Relaxed structures from a DFT study of interstitial N at the threading edge (a-type) dislocation in AlN (P63mc)

They can include metastable forms and reference structures, such as a clean host or a free molecule. Learned potentials proposed many of the starting structures, and made any amorphous part.

The defect in the perfect supercell (Al336N337, charge -2), relaxed in r2SCAN:
673
Lattice="17.088 -18.8346 0 20.1949 18.8346 0 0 0 9.9566" pbc="T T T"
Al 35.898 -0.731 0.026
Al 17.032 15.024 0.027
N 32.622 -0.893 1.847
N 17.115 -17.019 1.889
N 15.54 -14.347 1.881
N 18.656 -14.336 1.885
N 21.759 -14.343 1.885
N 10.874 -11.656 1.883
N 13.983 -11.658 1.883
N 17.092 -11.656 1.884
N 20.203 -11.651 1.885
N 23.308 -11.654 1.885
N 9.322 -8.967 1.884
N 12.43 -8.968 1.884
N 15.537 -8.967 1.884
N 18.645 -8.966 1.885
N 21.753 -8.964 1.885
N 24.859 -8.965 1.884
N 7.77 -6.277 1.884
N 10.877 -6.278 1.884
N 13.983 -6.278 1.884
N 17.09 -6.277 1.885
N 20.197 -6.276 1.885
N 23.305 -6.275 1.884
N 26.411 -6.275 1.883
N 29.519 -6.279 1.881
N 6.219 -3.586 1.884
N 9.325 -3.587 1.885
N 12.431 -3.588 1.885
N 15.536 -3.588 1.885
N 18.643 -3.587 1.885
N 21.749 -3.586 1.884
N 24.855 -3.584 1.883
N 27.962 -3.582 1.879
N 31.075 -3.586 1.865
N 1.576 -0.889 1.877
N 4.673 -0.893 1.884
N 7.775 -0.895 1.885
N 10.878 -0.897 1.885
N 13.983 -0.898 1.885
N 17.088 -0.898 1.885
N 20.193 -0.896 1.885
N 23.296 -0.894 1.884
N 26.397 -0.89 1.883
N 29.495 -0.882 1.883
N 35.773 -0.884 1.898
N 3.124 1.803 1.884
N 6.224 1.798 1.885
N 9.326 1.795 1.885
N 12.431 1.793 1.885
N 15.536 1.792 1.885
N 18.64 1.793 1.885
N 21.744 1.795 1.884
N 24.846 1.799 1.883
N 27.946 1.806 1.881
N 31.049 1.809 1.883
N 34.181 1.793 1.864
N 7.774 4.488 1.885
N 10.877 4.483 1.885
N 13.982 4.481 1.885
N 17.088 4.481 1.885
N 20.194 4.483 1.885
N 23.298 4.487 1.884
N 26.401 4.492 1.883
N 29.507 4.496 1.883
N 32.621 4.487 1.879
N 9.324 7.177 1.885
N 12.428 7.17 1.885
N 15.535 7.168 1.885
N 18.643 7.169 1.885
N 21.749 7.174 1.884
N 24.853 7.179 1.884
N 27.959 7.182 1.884
N 10.876 9.866 1.884
N 13.979 9.852 1.886
N 17.09 9.853 1.884
N 20.198 9.858 1.884
N 23.303 9.867 1.884
N 26.409 9.869 1.884
N 15.532 12.528 1.89
N 18.648 12.539 1.878
N 21.752 12.554 1.882
N 24.858 12.558 1.884
N 17.101 15.208 1.899
N 20.205 15.245 1.875
N 23.31 15.249 1.882
Al 31.07 -1.786 2.439
Al 34.179 -1.792 2.42
Al 32.619 0.897 2.439
Al 13.981 -15.254 2.46
Al 17.097 -15.233 2.478
Al 20.203 -15.24 2.474
Al 12.429 -12.559 2.47
Al 15.536 -12.558 2.471
Al 21.754 -12.551 2.474
Al 18.648 -12.547 2.475
Al 10.876 -9.866 2.473
Al 13.983 -9.867 2.473
Al 17.09 -9.865 2.473
Al 20.2 -9.86 2.475
Al 23.307 -9.861 2.474
Al 26.412 -9.862 2.474
Al 9.323 -7.174 2.474
Al 12.43 -7.176 2.474
Al 15.537 -7.176 2.474
Al 18.644 -7.173 2.474
Al 21.753 -7.171 2.474
Al 24.86 -7.17 2.473
Al 27.967 -7.17 2.471
Al 4.664 -4.482 2.473
Al 7.77 -4.484 2.474
Al 10.877 -4.485 2.474
Al 13.983 -4.485 2.474
Al 17.09 -4.485 2.474
Al 20.197 -4.483 2.474
Al 23.305 -4.481 2.473
Al 26.414 -4.479 2.47
Al 29.525 -4.476 2.46
Al 3.118 -1.79 2.473
Al 6.221 -1.792 2.474
Al 9.325 -1.794 2.474
Al 12.43 -1.794 2.474
Al 15.536 -1.795 2.474
Al 18.642 -1.794 2.474
Al 21.747 -1.793 2.474
Al 24.853 -1.791 2.473
Al 27.958 -1.788 2.471
Al 1.566 0.904 2.474
Al 4.669 0.901 2.474
Al 7.773 0.898 2.474
Al 10.878 0.897 2.474
Al 13.983 0.896 2.474
Al 17.088 0.896 2.474
Al 20.194 0.897 2.474
Al 23.299 0.899 2.474
Al 26.403 0.902 2.472
Al 29.506 0.906 2.47
Al 35.739 0.918 2.47
Al 6.22 3.591 2.474
Al 9.324 3.588 2.475
Al 12.429 3.587 2.475
Al 15.535 3.586 2.475
Al 18.642 3.586 2.474
Al 21.747 3.588 2.474
Al 24.853 3.591 2.473
Al 27.957 3.594 2.472
Al 31.064 3.593 2.471
Al 7.772 6.282 2.474
Al 10.875 6.277 2.475
Al 13.982 6.276 2.475
Al 17.089 6.276 2.475
Al 20.196 6.277 2.474
Al 23.302 6.28 2.474
Al 26.407 6.283 2.474
Al 29.514 6.283 2.473
Al 12.426 8.965 2.476
Al 15.535 8.964 2.475
Al 18.644 8.964 2.475
Al 21.751 8.967 2.474
Al 24.856 8.972 2.474
Al 27.962 8.973 2.474
Al 13.977 11.65 2.478
Al 17.091 11.651 2.474
Al 20.2 11.654 2.474
Al 23.304 11.661 2.473
Al 26.41 11.662 2.474
Al 15.524 14.338 2.47
Al 18.66 14.337 2.474
Al 21.753 14.351 2.469
Al 20.219 17.037 2.474
N 31.063 -1.792 4.342
N 34.179 -1.792 4.324
N 32.621 0.907 4.342
N 13.983 -15.246 4.365
N 17.096 -15.237 4.374
N 20.203 -15.242 4.373
N 12.429 -12.554 4.371
N 15.537 -12.554 4.371
N 21.754 -12.551 4.374
N 18.647 -12.549 4.374
N 10.876 -9.864 4.373
N 13.983 -9.864 4.373
N 17.091 -9.863 4.373
N 20.199 -9.86 4.374
N 23.306 -9.862 4.374
N 26.411 -9.864 4.374
N 9.323 -7.174 4.373
N 12.43 -7.175 4.373
N 15.537 -7.174 4.373
N 18.644 -7.173 4.374
N 21.752 -7.171 4.374
N 24.858 -7.172 4.373
N 27.964 -7.173 4.372
N 4.667 -4.483 4.373
N 7.772 -4.484 4.373
N 10.877 -4.484 4.374
N 13.983 -4.485 4.374
N 17.09 -4.484 4.374
N 20.196 -4.483 4.373
N 23.303 -4.482 4.373
N 26.41 -4.481 4.371
N 29.519 -4.481 4.365
N 3.119 -1.792 4.372
N 6.221 -1.793 4.373
N 9.325 -1.794 4.374
N 12.43 -1.794 4.374
N 15.536 -1.794 4.374
N 18.642 -1.794 4.374
N 21.747 -1.793 4.373
N 24.851 -1.791 4.372
N 27.955 -1.791 4.368
N 1.564 0.9 4.371
N 4.669 0.9 4.373
N 7.773 0.898 4.374
N 10.877 0.897 4.374
N 13.983 0.896 4.374
N 17.088 0.896 4.374
N 20.194 0.897 4.374
N 23.298 0.899 4.373
N 26.403 0.902 4.371
N 29.508 0.905 4.366
N 35.737 0.909 4.359
N 6.22 3.591 4.374
N 9.324 3.588 4.374
N 12.429 3.587 4.374
N 15.536 3.586 4.374
N 18.642 3.587 4.374
N 21.747 3.588 4.373
N 24.852 3.591 4.373
N 27.958 3.595 4.371
N 31.066 3.598 4.368
N 7.771 6.281 4.374
N 10.875 6.277 4.374
N 13.982 6.276 4.374
N 17.089 6.276 4.374
N 20.196 6.277 4.374
N 23.302 6.28 4.373
N 26.407 6.283 4.373
N 29.514 6.285 4.372
N 12.427 8.966 4.374
N 15.536 8.965 4.373
N 18.644 8.965 4.374
N 21.752 8.967 4.373
N 24.857 8.971 4.373
N 27.963 8.973 4.373
N 13.979 11.654 4.374
N 17.094 11.655 4.372
N 20.202 11.654 4.373
N 23.307 11.659 4.373
N 26.412 11.662 4.373
N 15.53 14.343 4.36
N 18.664 14.339 4.361
N 21.759 14.348 4.37
N 20.219 17.033 4.36
Al 32.621 -0.892 4.933
Al 35.736 -0.9 4.929
Al 17.097 15.25 4.929
Al 17.091 -17.039 4.961
Al 15.534 -14.353 4.96
Al 18.647 -14.345 4.963
Al 21.753 -14.346 4.963
Al 10.876 -11.66 4.961
Al 13.983 -11.662 4.961
Al 17.089 -11.659 4.962
Al 20.2 -11.655 4.963
Al 23.306 -11.655 4.963
Al 9.323 -8.968 4.963
Al 12.43 -8.97 4.962
Al 15.536 -8.969 4.963
Al 18.644 -8.967 4.963
Al 21.753 -8.965 4.963
Al 24.86 -8.964 4.963
Al 7.77 -6.277 4.963
Al 10.877 -6.279 4.963
Al 13.983 -6.279 4.963
Al 17.09 -6.278 4.963
Al 20.198 -6.277 4.963
Al 23.306 -6.274 4.963
Al 26.414 -6.273 4.961
Al 29.521 -6.27 4.961
Al 6.217 -3.586 4.963
Al 9.324 -3.587 4.963
Al 12.43 -3.588 4.963
Al 15.536 -3.588 4.963
Al 18.643 -3.587 4.963
Al 21.751 -3.586 4.963
Al 24.86 -3.584 4.961
Al 27.969 -3.582 4.959
Al 31.078 -3.577 4.959
Al 1.56 -0.895 4.963
Al 4.667 -0.894 4.963
Al 7.772 -0.896 4.963
Al 10.878 -0.897 4.963
Al 13.983 -0.897 4.963
Al 17.089 -0.897 4.963
Al 20.195 -0.896 4.963
Al 23.301 -0.895 4.962
Al 26.409 -0.893 4.96
Al 29.519 -0.894 4.951
Al 3.112 1.797 4.963
Al 6.219 1.797 4.963
Al 9.325 1.795 4.964
Al 12.43 1.794 4.964
Al 15.536 1.793 4.964
Al 18.642 1.793 4.963
Al 21.747 1.795 4.963
Al 24.854 1.797 4.962
Al 27.961 1.798 4.96
Al 31.071 1.795 4.951
Al 34.174 1.786 4.959
Al 7.771 4.487 4.964
Al 10.876 4.485 4.964
Al 13.982 4.484 4.964
Al 17.089 4.484 4.964
Al 20.195 4.484 4.963
Al 23.301 4.486 4.963
Al 26.407 4.488 4.962
Al 29.515 4.487 4.96
Al 32.625 4.481 4.958
Al 9.324 7.178 4.963
Al 12.429 7.175 4.964
Al 15.536 7.174 4.964
Al 18.642 7.174 4.963
Al 21.749 7.175 4.963
Al 24.855 7.178 4.963
Al 27.962 7.178 4.962
Al 10.878 9.87 4.963
Al 13.982 9.865 4.963
Al 17.089 9.865 4.963
Al 20.197 9.864 4.963
Al 23.303 9.867 4.963
Al 26.41 9.868 4.963
Al 15.537 12.559 4.962
Al 18.645 12.556 4.963
Al 21.751 12.558 4.962
Al 24.857 12.559 4.962
Al 20.201 15.247 4.963
Al 23.306 15.249 4.962
N 29.501 -0.888 6.845
N 32.589 -0.874 6.81
N 35.758 -0.904 6.797
N 31.057 1.807 6.845
N 17.112 15.232 6.797
N 17.099 -17.034 6.853
N 15.537 -14.348 6.86
N 18.652 -14.341 6.86
N 21.757 -14.344 6.863
N 10.875 -11.657 6.861
N 13.983 -11.658 6.861
N 17.091 -11.657 6.862
N 20.202 -11.653 6.862
N 23.308 -11.655 6.863
N 9.322 -8.967 6.862
N 12.43 -8.968 6.862
N 15.537 -8.968 6.862
N 18.644 -8.966 6.863
N 21.753 -8.964 6.863
N 24.859 -8.965 6.862
N 7.77 -6.277 6.863
N 10.877 -6.278 6.863
N 13.983 -6.278 6.863
N 17.09 -6.278 6.863
N 20.197 -6.277 6.863
N 23.305 -6.275 6.862
N 26.411 -6.275 6.861
N 29.518 -6.276 6.86
N 6.219 -3.586 6.862
N 9.325 -3.587 6.863
N 12.43 -3.588 6.863
N 15.536 -3.588 6.863
N 18.643 -3.587 6.863
N 21.749 -3.586 6.862
N 24.856 -3.585 6.861
N 27.964 -3.584 6.858
N 31.077 -3.582 6.86
N 1.569 -0.892 6.861
N 4.671 -0.893 6.861
N 7.774 -0.895 6.863
N 10.878 -0.897 6.863
N 13.983 -0.897 6.863
N 17.088 -0.897 6.863
N 20.193 -0.896 6.862
N 23.297 -0.894 6.861
N 26.399 -0.891 6.858
N 3.119 1.801 6.861
N 6.222 1.798 6.863
N 9.326 1.795 6.863
N 12.43 1.793 6.863
N 15.536 1.793 6.863
N 18.641 1.793 6.863
N 21.745 1.795 6.862
N 24.848 1.799 6.861
N 27.95 1.804 6.857
N 34.178 1.79 6.86
N 7.773 4.488 6.863
N 10.877 4.484 6.863
N 13.982 4.482 6.863
N 17.088 4.482 6.863
N 20.194 4.484 6.863
N 23.298 4.487 6.862
N 26.402 4.492 6.861
N 29.508 4.494 6.858
N 32.623 4.486 6.858
N 9.324 7.178 6.863
N 12.429 7.171 6.862
N 15.535 7.17 6.863
N 18.642 7.171 6.863
N 21.748 7.174 6.862
N 24.853 7.179 6.862
N 27.959 7.181 6.861
N 10.876 9.868 6.862
N 13.981 9.858 6.86
N 17.09 9.858 6.862
N 20.198 9.86 6.861
N 23.303 9.867 6.862
N 26.409 9.869 6.862
N 15.537 12.55 6.854
N 18.647 12.546 6.861
N 21.753 12.556 6.861
N 24.859 12.558 6.862
N 20.206 15.244 6.864
N 23.309 15.248 6.861
Al 17.093 -15.245 7.447
Al 3.114 -1.791 7.448
Al 24.854 -1.79 7.45
Al 27.961 -1.786 7.447
Al 1.557 0.904 7.448
Al 26.405 0.901 7.449
Al 29.512 0.903 7.442
Al 27.959 3.593 7.449
Al 31.065 3.589 7.447
Al 29.514 6.282 7.45
Al 13.984 11.66 7.447
Al 17.086 11.659 7.448
Al 20.198 11.658 7.448
Al 18.633 14.357 7.434
Al 20.189 17.05 7.434
Al 13.982 -15.256 7.453
Al 20.201 -15.241 7.451
Al 12.429 -12.56 7.45
Al 15.536 -12.559 7.451
Al 18.647 -12.551 7.451
Al 21.754 -12.551 7.452
Al 10.876 -9.866 7.451
Al 13.983 -9.867 7.451
Al 17.09 -9.865 7.452
Al 20.2 -9.861 7.452
Al 23.307 -9.861 7.452
Al 26.413 -9.862 7.452
Al 9.323 -7.175 7.452
Al 12.43 -7.176 7.452
Al 15.537 -7.176 7.452
Al 18.644 -7.174 7.452
Al 21.753 -7.171 7.452
Al 24.861 -7.17 7.452
Al 27.968 -7.169 7.451
Al 4.663 -4.482 7.451
Al 7.77 -4.484 7.452
Al 10.877 -4.485 7.452
Al 13.983 -4.485 7.452
Al 17.09 -4.485 7.452
Al 20.197 -4.483 7.452
Al 23.306 -4.481 7.451
Al 26.415 -4.479 7.45
Al 29.527 -4.475 7.453
Al 6.22 -1.792 7.451
Al 9.325 -1.794 7.452
Al 12.43 -1.794 7.452
Al 15.536 -1.795 7.452
Al 18.642 -1.794 7.452
Al 21.748 -1.793 7.452
Al 31.071 -1.78 7.459
Al 34.144 -1.771 7.465
Al 4.667 0.901 7.451
Al 7.772 0.898 7.452
Al 10.877 0.897 7.452
Al 13.983 0.896 7.452
Al 17.088 0.896 7.452
Al 20.194 0.897 7.452
Al 23.299 0.899 7.451
Al 32.615 0.894 7.459
Al 35.73 0.873 7.458
Al 6.219 3.591 7.452
Al 9.324 3.588 7.452
Al 12.429 3.587 7.453
Al 15.535 3.586 7.452
Al 18.642 3.587 7.452
Al 21.748 3.588 7.452
Al 24.853 3.591 7.451
Al 7.771 6.282 7.452
Al 10.876 6.278 7.452
Al 13.982 6.276 7.452
Al 17.089 6.276 7.452
Al 20.196 6.277 7.452
Al 23.302 6.28 7.452
Al 26.408 6.283 7.451
Al 12.428 8.967 7.451
Al 15.535 8.966 7.451
Al 18.643 8.967 7.451
Al 21.75 8.968 7.451
Al 24.856 8.972 7.452
Al 27.963 8.972 7.451
Al 23.304 11.662 7.451
Al 26.41 11.662 7.452
Al 15.558 14.368 7.459
Al 21.75 14.353 7.452
N 33.576 -2.325 9.197
N 34.34 -1.002 9.197
N 13.98 -15.237 9.348
N 17.121 -15.189 9.345
N 12.427 -12.549 9.35
N 18.655 -12.533 9.35
N 26.405 -4.482 9.35
N 29.509 -4.483 9.349
N 3.133 -1.793 9.347
N 24.838 -1.791 9.349
N 27.919 -1.786 9.345
N 30.95 -1.756 9.343
N 26.389 0.905 9.349
N 29.472 0.925 9.343
N 32.533 0.987 9.342
N 35.828 1.041 9.348
N 27.947 3.605 9.349
N 31.044 3.627 9.345
N 29.508 6.296 9.349
N 13.951 11.608 9.346
N 20.209 11.643 9.348
N 15.463 14.199 9.348
N 18.655 14.313 9.346
N 20.237 17.053 9.346
N 20.21 -15.234 9.352
N 15.537 -12.548 9.351
N 21.756 -12.548 9.352
N 10.875 -9.861 9.351
N 13.983 -9.862 9.351
N 17.091 -9.86 9.351
N 20.201 -9.855 9.351
N 23.306 -9.861 9.352
N 26.409 -9.865 9.352
N 9.323 -7.173 9.352
N 12.43 -7.174 9.352
N 15.537 -7.173 9.352
N 18.644 -7.172 9.352
N 21.752 -7.17 9.352
N 24.857 -7.172 9.351
N 27.959 -7.176 9.351
N 4.666 -4.484 9.351
N 7.772 -4.484 9.352
N 10.877 -4.484 9.352
N 13.983 -4.484 9.352
N 17.089 -4.484 9.352
N 20.195 -4.483 9.352
N 23.301 -4.482 9.351
N 6.226 -1.793 9.351
N 9.327 -1.794 9.352
N 12.431 -1.795 9.352
N 15.536 -1.795 9.352
N 18.64 -1.794 9.352
N 21.742 -1.793 9.351
N 1.585 0.914 9.351
N 4.677 0.901 9.351
N 7.776 0.898 9.352
N 10.878 0.896 9.352
N 13.983 0.895 9.352
N 17.088 0.896 9.352
N 20.192 0.897 9.352
N 23.293 0.899 9.351
N 6.222 3.592 9.352
N 9.324 3.587 9.352
N 12.429 3.585 9.352
N 15.535 3.585 9.352
N 18.641 3.586 9.352
N 21.746 3.588 9.351
N 24.848 3.593 9.351
N 7.771 6.281 9.352
N 10.872 6.273 9.352
N 13.98 6.272 9.352
N 17.09 6.272 9.352
N 20.197 6.275 9.352
N 23.302 6.28 9.351
N 26.404 6.288 9.351
N 12.417 8.951 9.35
N 15.533 8.955 9.352
N 18.648 8.957 9.351
N 21.754 8.964 9.351
N 24.856 8.973 9.351
N 27.961 8.977 9.351
N 17.092 11.63 9.351
N 23.306 11.661 9.351
N 26.411 11.663 9.351
N 21.753 14.351 9.351
Al 17.148 -16.965 9.945
Al 15.536 -14.35 9.935
Al 18.663 -14.32 9.942
Al 21.759 -14.342 9.942
Al 10.874 -11.658 9.939
Al 13.982 -11.66 9.939
Al 17.091 -11.656 9.94
Al 23.308 -11.653 9.942
Al 20.205 -11.647 9.942
Al 9.322 -8.967 9.941
Al 12.429 -8.969 9.94
Al 15.536 -8.968 9.941
Al 18.644 -8.966 9.941
Al 21.754 -8.962 9.941
Al 24.859 -8.964 9.941
Al 7.77 -6.277 9.941
Al 10.877 -6.278 9.941
Al 13.983 -6.279 9.941
Al 17.09 -6.278 9.941
Al 20.198 -6.276 9.941
Al 23.306 -6.274 9.941
Al 26.412 -6.273 9.939
Al 29.519 -6.274 9.935
Al 6.218 -3.586 9.941
Al 9.324 -3.587 9.941
Al 12.43 -3.588 9.941
Al 15.536 -3.588 9.941
Al 18.643 -3.587 9.941
Al 21.749 -3.586 9.941
Al 24.856 -3.584 9.939
Al 27.965 -3.578 9.933
Al 31.09 -3.561 9.911
Al 1.591 -0.886 9.934
Al 4.676 -0.893 9.94
Al 7.775 -0.896 9.941
Al 10.878 -0.897 9.942
Al 13.983 -0.898 9.942
Al 17.088 -0.898 9.942
Al 20.193 -0.896 9.941
Al 23.294 -0.894 9.941
Al 26.388 -0.89 9.939
Al 29.461 -0.87 9.937
Al 32.588 -0.873 9.882
Al 3.129 1.805 9.941
Al 6.225 1.798 9.941
Al 9.326 1.794 9.942
Al 12.43 1.792 9.942
Al 15.535 1.792 9.942
Al 18.641 1.793 9.942
Al 21.744 1.795 9.941
Al 24.845 1.8 9.94
Al 27.939 1.81 9.937
Al 31.021 1.832 9.937
Al 34.167 1.768 9.911
Al 7.773 4.488 9.942
Al 10.876 4.482 9.942
Al 13.982 4.481 9.942
Al 17.089 4.481 9.942
Al 20.195 4.483 9.942
Al 23.298 4.487 9.941
Al 26.4 4.494 9.94
Al 29.502 4.504 9.939
Al 32.619 4.482 9.933
Al 9.324 7.177 9.941
Al 12.425 7.166 9.942
Al 15.535 7.167 9.942
Al 18.644 7.169 9.942
Al 21.749 7.173 9.941
Al 24.853 7.18 9.941
Al 27.958 7.184 9.94
Al 13.969 9.838 9.942
Al 17.091 9.847 9.941
Al 10.876 9.868 9.94
Al 20.2 9.856 9.94
Al 23.303 9.868 9.941
Al 26.409 9.87 9.941
Al 15.501 12.473 9.946
Al 18.654 12.525 9.934
Al 21.75 12.559 9.939
Al 24.857 12.559 9.94
Al 23.305 15.249 9.939
Al 20.188 15.255 9.932
